{"formula": "monoclinic B8O", "sg": "Cm", "xc": "r2SCAN", "ρ_calc [g cm⁻³]": 2.57, "energy relative to the most stable decomposition products [meV per atom]": 20, "cohesion energy [eV per atom]": 6.38}
{"formula": "monoclinic tantalum diantimonide (TaSb2)", "sg": "C2/m", "xc": "r2SCAN, for the best-conducting or the mean polarisation", "remark": "above a zero of ε1 at 0.21 eV that is too damped to count", "Epl of the lowest plasmon mode (best-conducting or average polarization) [eV]": 18.20}
{"formula": "tetragonal Ga2Mg4N", "sg": "I4_1/amd", "xc": "r2SCAN", "ΔHf [eV per atom]": -0.44}
{"formula": "orthorhombic Pd3Mo", "sg": "Pmmn", "xc": "r2SCAN", "minimum over directions of the phonon-limited resistivity ρ at 300 K (r2SCAN, with SOC correction if any) [μΩ cm]": 7.81}
{"formula": "orthorhombic Cs2GeTe4", "sg": "Pnma", "xc": "an optimally tuned hybrid (PBE-based, with a spin-orbit correction)", "calculated difference between the minimum direct gap and the fundamental gap with the optimally tuned hybrid functional [eV]": 0.04}
{"formula": "(210)-oriented elpasolite CrNaK2F6 surface", "xc": "r2SCAN+U", "surface energy per unit area [J/m2]": 0.60}
{"formula": "CdZn2S3", "sg": "Cc", "xc": "HSE06", "calculated energy band gap [eV]": 2.87}
{"formula": "L10 PtPd", "xc": "r2SCAN+rVV10", "remark": "the magnetic order is undecided", "largest atomic magnetic moment [Bohr magnetons]": 0.22, "saturation magnetisation μ_0M_s [T]": 0.17, "absolute spin polarisation at the Fermi level [%]": 14, "energy change from FM to the most stable non-FM ordering [meV per magnetic atom]": 1}